DFT results

compound & symmetry & system & method & remark & result \\
\hline
HCl adsorbed on the Si-terminated Mo$_3$Si(110) surface & - & - & rev-vdW-DF2 & this method missed its lab check on binding energies & adsorption free energy in the harmonic approximation at 200 °C and 10 Pa 0.70 eV; adsorption free energy in the harmonic approximation at 300 °C and 10 Pa 0.90 eV; adsorption free energy in the harmonic approximation at 400 °C and 10 Pa 1.09 eV \\
clean (0001) facet of α-phase Al$_2$O$_3$ & - & ordered monolayer of the phosphonic acid C12H11O3P (R-PO(OH)2 → RPO3H* + H*, R = biphenyl-4-yl, H* on a surface anion), 5.11 × 10¹⁴ molecules/cm², 2 per cell & BEEF-vdW on rev-vdW-DF2 geometries & not checked against measurements; protons moved, so the layer isn't quite the equation's product; includes a rearrangement of the surface & energy of reaction per attached molecule starting from the unfunctionalised substrate and the gas (negative if downhill) -3.10 eV \\
bare Ir(111) surface & - & Ta atom (bonded to 5 N, and to 2 Ir of the surface) of intact adsorbed Ta(NMe2)5, at a coverage of 0.98/nm² & PBEsol ΔSCF on r2SCAN+rVV10 geometries & not checked against measurements; partly dissociated, with a bond stretched by over 18%; less sure for a transition metal in a compound & core-level Ta 4f7/2 binding-energy shift (relative to Ta bonded to 5 N in gaseous Ta(NMe2)5, after adding the adsorbate-free surface's work function) 0.78 eV \\
C54 TiSi2 & Fddd & Ge migration by the vacancy mechanism, path: the lowest for long-range travel along one line, on Si's site, paired with a vacancy of Si & r²SCAN & not checked against measurements & diffusion barrier 0.79 eV \\
the gas-phase dissociative electron attachment e⁻ + InH(NH2)2 → In(NH2)2⁻ + H & - & - & PBE0-D3(BJ)//ωB97X-D3(BJ) & not checked against measurements & 0 K thermochemical limit for the reaction 1.19 eV \\
amorphous InGaZnO4 of low density (5.24 g/cm³) & - & Zn atom (bonded to 4 O; 3.61 Å from the defect) at an O vacancy holding one H (charge -1; as H on metal; the missing O was bonded to 2 Ga and 1 Zn; nearest metals Ga at 2.0 Å, Ga at 2.2 Å, In at 2.6 Å, Zn at 2.6 Å and Ga at 3.3 Å) & r²SCAN & such values missed their lab check; a learned potential made the glass; it may ionize in a larger cell; metals trap two of the electrons, and in HSE06 such forms are almost never as stable as charge +1 & QCC C_Q for Zn-67 22.8 MHz; η (EFG) 0.82 \\
O vacancy holding two H in amorphous In-Ga-Zn oxide (In:Ga:Zn = 1:3:6) & - & average over sites & DD-PBE0 & a learned potential made the glass; not checked against measurements & lowest one-step barrier height ΔE‡ from a pair of M–H species to M–H plus hydroxyl (q = 0) 1.26 eV; lowest barrier for a single H hop between metal atoms, charge state 0 0.82 eV \\
ferroelectric orthorhombic HfO$_2$ & - & substitutional F impurity at the O site ($\mathrm{F_{O}}$), charge 0, spin 1/2, on the O site with 3 Hf at a mean 2.10 Å, about C1 symmetry, nucleus: Hf with 6 O at 2.06 to 2.38 Å and 1 F at 2.19 Å, with the most spin & DD-PBE0 on HSE06 geometries & hardly checked against measurements for such a metal; this charge is never the stable one; the electron may be partly the host's own; the orbital term is left out, and may be large; the isotropic part lacks core polarization & ¹⁷⁷Hf Fermi contact hyperfine interaction -7.31 MHz; ¹⁷⁷Hf anisotropic hyperfine parameter b (A∥ = a + 2b) 6.77 MHz \\
bare W(110) & - & 1-hexyne adsorbed, 1.13 nm² cell & RPBE//r2SCAN+rVV10 & not checked against measurements & adsorption energy of the intact molecule, negative when bound -3.24 eV \\
alpha-quartz SiO2 & P3221 & C on O's site next to C on Si's site, charge +2, C1 symmetry, local vibrational mode: the 2nd highest of 4, mainly a stretch of O-C & RPBE at r2SCAN's lattice & its lab check passed, but had no case like this & harmonic wavenumber 1509 cm⁻¹ \\
an isolated pair of neutral Zn and Ba atoms & - & lowest electronic state found & scalar-relativistic r2SCAN & - & energy of the highest occupied orbital at an internuclear distance of 0.7 Å -3.02 eV; energy of the highest occupied orbital at an internuclear distance of 0.8 Å -3.17 eV; energy of the highest occupied orbital at an internuclear distance of 0.9 Å -3.20 eV; energy of the highest occupied orbital at an internuclear distance of 1 Å -3.32 eV; energy of the highest occupied orbital at an internuclear distance of 1.1 Å -3.42 eV; energy of the highest occupied orbital at an internuclear distance of 1.2 Å -3.47 eV \\
antiparallel bilayer of SnSe2 on GaSe midway between AbbA BaC and AbbA CbA stacking & - & sites labeled bottom to top, uppercase for anions and lowercase for cations, strained to the same lattice parameter & HSE06-D3(BJ) on r2SCAN+rVV10 geometries & not checked against measurements & electrostatic potential difference (vacuum above minus vacuum below) -33.9 mV \\
W$_5$Si$_3$ & I4/mcm & Si interstitial ($\mathrm{Si_{i}}$), in an interstitial hole (non-split), lowest formation energy among the sites found & PBEsol + dilute-defect thermodynamics & not checked against measurements & apparent defect formation energy at 300 °C, stoichiometric composition 5.22 eV; apparent defect formation energy at 300 °C, 0.2 at.% excess Si 4.27 eV; apparent defect formation energy at 300 °C, 0.2 at.% excess W 5.58 eV \\
α-BeO & - & substitutional Cu impurity at the Be site ($\mathrm{Cu_{Be}}$) & r²SCAN & - & shortest Cu–O bond length, q = -3 1.97 Å; Cu dopant offset from the lattice site at q = -3 0.17 Å \\
pristine Ru(0001) & - & reaction Ru(C6H6)(chd) → C12H13Ru* + H* (by C-H scission; Ru(C6H6)(chd) = (benzene)(1,3-cyclohexadiene)ruthenium) at a full inhibitor layer of acetylacetone (enol) (bound by Hacac → C5H7O2* + ½ H2; 2.5 per nm²), less one molecule per cell,, supercell area of 1.57 nm² & r2SCAN+rVV10 & a spectator ligand has slipped on or left its metal & Bader charge on the reacting Ru atom in the transition state 0.08 e; Bader charge on the reacting C atom in the transition state -0.27 e; Bader charge on the reacting H atom in the transition state -0.06 e \\
short-circuited metal-ferroelectric-metal capacitor of P4mm KNbO$_3$(001) with IrO$_2$-terminated SrIrO$_3$(001) as the metal & - & thickness 17 cation planes, terminated by KO, SrIrO$_3$ in the cubic perovskite structure strained to match the ferroelectric, abrupt junctions, single-domain state & r2SCAN+rVV10 & not checked against measurements & zero-field polarization P$_z$ of the local structure in the middle of the film 20.8 μC cm⁻²; out-of-plane strain at the film centre with respect to bulk constrained to the same in-plane lattice -1.3 %; mean out-of-plane polar cation–anion off-centring in the bulk material 0.14 Å \\
amorphous In-Ga-Zn-O (In:Ga:Zn = 10:1:1) & - & O atom (bonded to 4 In at 2.10 to 2.27 Å), quenched structure 2, no defects & r2SCAN with semicore states & such values missed their lab check; a learned potential made the glass & ¹⁷O QCC (C_Q) -2.38 MHz \\
H-passivated Si(100)-2×1 with each dimer atom bonded to one H & - & reaction Mo(PhEt)2 → Mo(PhEt)* + PhEt (with further changes of bonds; Mo(PhEt)2 = bis(ethylbenzene)molybdenum), 10 Pa gas pressure, 1.18 nm² cell & transition-state theory on optB88-vdW//r2SCAN+rVV10 & r2SCAN+rVV10 missed its lab check on sticking probabilities; a lower path may exist; an electron probably moves on adsorption; crowded by its periodic images; from a constrained structure, not a true saddle; with estimated vibrations & Arrhenius activation energy of the surface reaction starting from the adsorbed state at 250 °C 1.81 eV; log10 k$_{fwd}$ (k$_{fwd}$ in s⁻¹, adsorbed reactant) at 250 °C -5.2 \\
an O vacancy near the interface of amorphous HfO2 on amorphous InGa3Zn2O8 & - & 4.0 Å into the amorphous InGa3Zn2O8 from interface 2, at a site bonded to 1 Ga + 3 In & TASK & one site in one model; a metastable level in HSE06; the glass itself may hold the carrier; the defect moves or rebonds away from this site; includes a wider rearrangement of the stack; not converged with the cell's size; a lower structure may be missing; the same calculation in HSE06 missed its lab check & (+2/+1) charge transition level above the VBM of amorphous InGa$_3$Zn$_2$O$_8$ 2.10 eV \\
SiO2 on Si0.75Ge0.25(110) strained to Si & - & Si atom (bonded to 4 O at 1.60 to 1.63 Å; 5.0 Å into the amorphous SiO2 from the interface) in a stack & HSE06 ΔSCF & atoms' shifts narrowly missed their lab check; one small model of the interface; the frozen core made Si's shifts 12% too large in test molecules; includes this model's interface dipole & Si 2p core-electron binding energy shift (ΔCEBE), with the Si$_{0.75}$Ge$_{0.25}$ interior average set to zero 4.07 eV \\
oxygen atom transfer between CuCl and N$_2$O to give CuOCl and N$_2$ in the gas phase & - & - & transition-state theory with Eckart tunneling on ωB97M-V//ωB97X-D3(BJ) & this method missed its lab check on rates; spin-contaminated; needs a change of spin, so may be far slower & log₁₀ reaction probability per collision (100 °C, singlet surface, high-pressure limit) -16.0; log₁₀ reaction probability per collision (200 °C, singlet surface, high-pressure limit) -13.2; log₁₀ reaction probability per collision (300 °C, singlet surface, high-pressure limit) -11.4; log₁₀ reaction probability per collision (400 °C, singlet surface, high-pressure limit) -10.0 \\
β-Si3N4 & P63/m & Al on Si's site next to interstitial O, charge +1, spin 1, about C1 symmetry, nucleus: N with 2 Si at 1.73 to 1.75 Å and 1 Al at 1.83 Å, 3.0 Å from the atom with the most spin & r2SCAN on HSE06 geometries & in a test radical the isotropic part was over 25% off the all-electron value & ¹⁴N isotropic hyperfine coupling constant 13.1 MHz; ¹⁴N dipolar HFCC A$_{dip}$ (A∥ = A$_{iso}$ + 2A_dip) 10.4 MHz \\
pristine Mo(110) & - & H2O adsorbed on a full inhibitor layer of (dimethylamino)trimethylsilane (bound by SiMe3(NMe2) → SiC5H14N* + ½ H2; 2.0 per nm²), 10 Pa gas pressure, 1.54 nm² cell & transition-state theory on rev-vdW-DF2//r2SCAN+rVV10 & r2SCAN+rVV10 missed its lab check on layers' densities and losses; includes a rearrangement of the surface & log₁₀ of the equilibrium fractional surface coverage of the undissociated molecule at 250 °C, reactions excluded -8.9 \\
a-Y$_2$O$_3$-coated a-SiO$_2$ & - & Y atom (bonded to 8 O at 2.11 to 2.94 Å; 0.5 Å into the amorphous Y2O3 from the interface) in a stack & HSE06 ΔSCF & atoms' shifts narrowly missed their lab check; one small model of the interface & ΔE$_B$(Y 3d) referenced to the average line position inside the a-Y$_2$O$_3$ layer 0.72 eV \\
CH2CHCHC adsorbed on Mo/Si-terminated tetragonal MoSi2(110) & - & - & rev-vdW-DF2 & this method missed its lab check & formation energy w.r.t. CH$_4$(g) + H$_2$(g) 3.45 eV \\
process HOCl + SiH(SiH$_3$)$_3$ → HCl + SiH(SiH$_3$)$_2$(OSiH$_3$) in the aqueous phase & - & 1 M undissociated species in pure water, implicit solvent only & r2SCAN-D4/SMD//B3LYP-D4 & checked against only a few measurements & G(products) − G(reactants) at 25 °C -383.0 kJ/mol \\
reaction AlI* + H* → Al* + HI* on Al-terminated θ-CuAl2(001) & - & - & rev-vdW-DF2 & this method puts whole depositions too far uphill & reaction energy relative to isolated adsorbed species, without coadsorbate interactions 1.25 eV \\
gaseous 1,4-C6H4(NH2)2 & - & name: 1,4-diaminobenzene & binary-encounter-Bethe (BEB) theory on Hartree-Fock orbitals with an ωB97M-V threshold & not checked against measurements & electron-impact ionisation rate coefficient for Maxwellian electrons at kT = 2 eV 1.1e-15 m³/s; electron-impact ionisation rate coefficient for Maxwellian electrons at kT = 3 eV 5.7e-15 m³/s; electron-impact ionisation rate coefficient for Maxwellian electrons at kT = 5 eV 2.8e-14 m³/s; electron-impact ionisation rate coefficient for Maxwellian electrons at kT = 10 eV 1.3e-13 m³/s \\
YAG (Y3Al5O12) & Ia-3d & Sn on Al's site, on the 16a site with 6 O neighbours at a mean 1.92 Å & r²SCAN & this charge state isn't settled & net atomic charge of Sn from Bader analysis, defect charge state +1 2.62 e; net atomic charge of Sn from Bader analysis, defect charge state -1 1.45 e \\
sinoite (Si$_2$N$_2$O) & - & O–vacancy complex ($\mathrm{O_{N}}$–$\mathrm{Vac_{Si}}$), charge 0, spin 1/2, about C1 symmetry, nucleus: Si with 2 O at 1.66 to 1.78 Å and 3 N at 1.81 to 1.94 Å, part of the defect, 1.93 Å from the atom with the most spin & DD-PBE0 on HSE06 geometries & - & integrated spin magnetization in the atom's Voronoi volume -0.002 electrons \\
the gas-phase reaction SiF4 → SiF3 + F & - & - & r2SCAN-D4//PBE0-D3(BJ) & - & bond strength as the dissociation enthalpy at T = 298 K 664.1 kJ/mol \\
an isolated pair of neutral C and W atoms & - & lowest electronic state found, head-on collision, by centre-of-mass energy & scalar-relativistic ωB97M-V & not checked against measurements & distance of closest approach at 300 eV 0.639 Å; distance of closest approach at 1000 eV 0.4388 Å; distance of closest approach at 3000 eV 0.2916 Å \\